Crystal & Symmetry & System & Method & Result \\
\hline
GeNbRu & P-6m2 & - & PET-MAD-S 1.6 (machine-learned potential) & lowest zone-centre optic mode frequency (negative when imaginary) 77.60 1/cm \\
CsRbGa2O4 & I-4 & - & PBEsol & B_0 69 GPa \\
Ti2ZnSn & P4/mmm & - & PBEsol & atomic volume 16.8 Å³ per atom \\
CdY2ScN & P4/mmm & - & sX-LDA & density of states within about 0.2 eV of the Fermi energy 0.537 states/eV per atom \\
Mg2PdPtSi4Sr2 & C222 & - & r2SCAN & calculated density 5.412 g/cc; average nearest-neighbour interatomic distance 2.643 angstrom; lattice parameter a 6.019 angstrom; b lattice parameter 10.81 angstrom; lattice parameter c 6.014 angstrom; mean bond length at the Pd site for 4-fold coordination 2.644 angstrom \\
GeHf3O8 & I-42m & - & HSE06 & lattice parameter a 4.984 angstrom; lattice parameter c 10.43 angstrom; calculated density 9.439 g/cc; average nearest-neighbour interatomic distance 1.936 angstrom \\
YRu2P2 & I4/mmm & on the lattice of ScRu2P2 & AM05 & density of states within about 0.2 eV of the Fermi energy 0.360 states/eV per atom \\
beta-CCuNS & P63mc & - & r2SCAN & ε_∞ (isotropic average) 4.587; n_avg (long-wavelength limit, mean over directions) 2.142; birefringence (n_e − n_o) 0.562 \\